DFT results

crystal	system	theory	shortest hydrogen bond (S-H···N, from the adsorbate's H to the acceptor) [Å]
EtSH adsorbed on β-Si3N4(10-10) with 4.5 NH2 and 4.5 NH per nm²	0.76 intact molecules per nm²	r²SCAN+rVV10	2.27